Simulation summary

Crystal & Symmetry & Case & Theory & Remark & Result \\
\hline
anatase (titanium(IV) oxide) & - & fluorine–magnesium defect pair ($\mathrm{F_{O}}$–$\mathrm{Mg_{Ti}}$), charge 0, spin 1/2, about C2v symmetry, nucleus: F with 1 Mg at 2.08 Å and 2 Ti at 2.08 Å, part of the defect, 4.25 Å from the atom with the most spin & DD-PBE0 on HSE06 geometries & this charge is never the stable one & isotropic ¹⁹F hyperfine coupling constant -0.08 MHz; axial component b of the fluorine-19 hyperfine interaction (A∥ = a$_{iso}$ + 2b) 0.79 MHz; site spin magnetisation (Voronoi-cell integration) 0.000 electrons \\
monoclinic zirconium(IV) oxide & - & fluorine–fluorine defect pair ($\mathrm{F_{O}}$–$\mathrm{F_{i}}$), charge +1, spin 1/2, on the O site with 3 Zr at a mean 2.09 Å, about C1 symmetry, nucleus: F with 3 Zr at 2.23 to 2.25 Å, 1 F at 2.24 Å and 3 O at 2.44 to 2.54 Å, part of the defect, 3.53 Å from the atom with the most spin & PBEsol on HSE06 geometries & in a test radical the isotropic part was over 25% off the all-electron value & isotropic ¹⁹F hyperfine coupling constant -3.16 MHz; axial component b of the fluorine-19 hyperfine interaction (A∥ = a$_{iso}$ + 2b) 3.65 MHz \\
monoclinic gallium sesquioxide & - & fluorine–lithium defect pair ($\mathrm{F_{O}}$–$\mathrm{Li_{Ga}}$), charge +1, spin 1, on the Ga site with 4 O at a mean 1.84 Å and the O site with 3 Ga at a mean 1.91 Å, about Cs symmetry, nucleus: F with 1 Li at 1.88 Å and 2 Ga at 2.04 Å, part of the defect, 3.02 Å from the atom with the most spin & PBEsol on HSE06 geometries & in a test radical the isotropic part was over 25% off the all-electron value & isotropic ¹⁹F hyperfine coupling constant -2.79 MHz; axial component b of the fluorine-19 hyperfine interaction (A∥ = a$_{iso}$ + 2b) 3.27 MHz \\
α-aluminum(III) oxide & R-3c & fluorine–yttrium defect pair ($\mathrm{F_{O}}$–$\mathrm{Y_{Al}}$), charge 0, spin 1/2, about C1 symmetry, nucleus: F with 2 Al at 1.72 to 1.86 Å and 1 Y at 2.12 Å, part of the defect, 2.12 Å from the atom with the most spin & PBEsol on HSE06 geometries & this charge is never the stable one; in a test radical the isotropic part was over 25% off the all-electron value & isotropic ¹⁹F hyperfine coupling constant 538 MHz; axial component b of the fluorine-19 hyperfine interaction (A∥ = a$_{iso}$ + 2b) 77.7 MHz \\